B4 Np1 O12 Sc3 (space group C2, monoclinic) was studied in DFT (r2SCAN), where its site moments (Np) equals 3.52 μB.
Within r2SCAN+U, NaMn2CrCl8 (space group P2/m) is found to have a site moments (Mn) of 4.46 μB and a site moments (Cr) of 2.84 μB.
Within DFT (r2SCAN), Ag2 Np1 O10 P2 (space group C2/m, monoclinic) is found to have a site moments (Ag) of 0.49 μB and a site moments (Np) of -0.79 μB.
Within DFT (r2SCAN), In1 Mn1 Ni4 (space group F-43m, cubic) is found to have a site moments (Mn) of 3.98 μB, a site moments (Ni) of 0.49 μB and a site moments (In) of -0.04 μB.
manganese diselenide (MnSe2) (space group R-3m, rhombohedral) was studied in r2SCAN+rVV10, where its site moments (Mn) equals 3.27 μB and its site moments (Se) equals -0.16 μB. Experimentally, MnSe2 (pyrite, Pa-3) has an ordered moment of 5 μB (for Mn).
Within r2SCAN+rVV10, UCl3·7H2O (space group P-1, triclinic) is found to have a site moments (U) of 2.57 μB.
Within DFT (r2SCAN), Co2 Cu1 (space group P-3m1, trigonal) is found to have a site moments (Co) of 1.90 μB.
Within r2SCAN+rVV10, Cl6 Np1 Rb2 (space group Fm-3m, cubic) is found to have a site moments (Np) of 2.85 μB.
Co2 Cr1 Ni6 (space group Fmmm, orthorhombic) was studied in DFT (r2SCAN), where its site moments (Cr) equals -2.62 μB and its site moments (Co) equals 1.90 μB.
Cr1 F6 K1 Mn1 (space group P-31c, trigonal) was studied in r2SCAN+U, where its site moments (Mn) equals 4.28 μB, its site moments (Cr) equals 2.43 μB and its site moments (F) equals 0.04 μB.
TlEuI3 (space group Cmcm) was studied in r2SCAN+rVV10, where its site moments (Eu) equals 6.92 μB.
Co2 Cu1 Sc2 (space group P4/mbm, tetragonal) was studied in DFT (r2SCAN), where its site moments (Sc) equals -0.20 μB and its site moments (Co) equals 1.26 μB.
Within r2SCAN+U+rVV10, Cl2 Cs2 I4 Mo1 (space group P-1, triclinic) is found to have a site moments (Mo) of 2.12 μB.
CdCr2PaO8 (space group I-4m2) was studied in r2SCAN+U, where its site moments (Pa) equals 0.10 μB.
La1 Mg2 Ni8 Y1 (space group R3m, rhombohedral) was studied in DFT (r2SCAN), where its site moments (La) equals -0.04 μB and its site moments (Y) equals -0.04 μB.
Within r2SCAN+U, Cl6 Co1 Cs1 Pu1 (space group C2, monoclinic) is found to have a site moments (Co) of -2.69 μB and a site moments (Pu) of 4.72 μB.
Cs2 Np1 Pu1 Se4 (space group P2/m, monoclinic) was studied in r2SCAN+rVV10, where its site moments (Np) equals 3.73 μB and its site moments (Pu) equals 4.87 μB.
La3 Sc2 Sn3 (space group P6_3/mcm, hexagonal) was studied in DFT (r2SCAN), where its site moments (La) equals 0.18 μB, its site moments (Sc) equals 0.42 μB and its site moments (Sn) equals -0.06 μB.
Ga3 I7 U1 (space group Cm, monoclinic) was studied in r2SCAN+U, where its site moments (U) equals 2.12 μB.
Within DFT (r2SCAN), potassium hexafluororhenate(IV) (K2ReF6) (space group P4_2/mnm, tetragonal) is found to have a site moments (Re) of 1.49 μB.
LaAmO4 (space group R-3m) was studied in DFT (r2SCAN), where its site moments (Am) equals 4.21 μB.
KCr(SO4)2 (space group P-3) was studied in r2SCAN+U, where its site moments (Cr) equals 2.45 μB.
Al2 Mn1 O24 P6 Sb2 (space group R-3, rhombohedral) was studied in r2SCAN+U, where its site moments (Mn) equals 4.43 μB.
Ni1 Rh1 Sc6 (space group I4/mmm, tetragonal) was studied in DFT (r2SCAN), where its site moments (Ni) equals 0.32 μB and its site moments (Rh) equals 0.09 μB.
Bi1 Ca2 Mn1 O6 (space group Cmc2_1, orthorhombic) was studied in r2SCAN+U, where its site moments (Mn) equals 1.57 μB.
C14 YbRu2 was studied in DFT (r2SCAN), where its site moments (Yb) equals 0.42 μB.
Li3 Ni1 O8 P2 (space group C2/m, monoclinic) was studied in r2SCAN+U, where its site moments (Ni) equals 1.48 μB.
As1 Co2 P1 Sr1 (space group I4mm, tetragonal) was studied in DFT (r2SCAN), where its site moments (Co) equals 0.62 μB.
La1 Ni2 Pd3 (space group P6/mmm, hexagonal) was studied in DFT (r2SCAN), where its site moments (La) equals -0.07 μB, its site moments (Ni) equals 0.57 μB and its site moments (Pd) equals 0.16 μB.
Within DFT (r2SCAN), C1 Rh3 Sr1 (space group Pm-3m, cubic) is found to have a site moments (Rh) of 0.19 μB.
Ba4AlP4 (space group P42/nmc) was studied in r2SCAN+rVV10, where its site moments (P) equals 0.10 μB.
Within r2SCAN+rVV10, Np1 S6 Sr2 U1 (space group P2_1/c, monoclinic) is found to have a site moments (U) of 1.84 μB and a site moments (Np) of 2.97 μB.